When Nb₂Hf₄C₃S₃ (No. 15) is calculated with r2SCAN, the computed band gap is 0.00 eV. When BeN₄H₁₂Cl₂ (No. 33) is calculated with r²SCAN+rVV10, the computed band gap is 5.39 eV. When PuCdPb₂O₆ (No. 12) is calculated with HSE06, the computed band gap is 2.48 eV. We ran HSE06 on C11H12N4O8Zn2 (P-1) and found that its computed band gap is 3.23 eV. We ran r2SCAN on Th(AsO4)Cl (C2/m) and found that its computed band gap is 4.58 eV. We ran r²SCAN+rVV10 on SO2 (Aea2) and found that its computed band gap is 2.81 eV. We ran r²SCAN+U on MnEuKO₃ (No. 63) and found that its computed band gap is 0.29 eV. When K3ScZr2S6 (C2/m) is calculated with HSE06, the computed band gap is 0.00 eV.